Computed values

monoclinic Rb$_2$SrCd$_2$O$_4$ (rubidium strontium cadmium oxide) (C2/m), lattice fixed to that of Rb$_2$BaCd$_2$O$_4$ by PBEsol (remark: without LO-TO splitting) -> maximum zone-center phonon frequency (no LO-TO splitting) 454 1/cm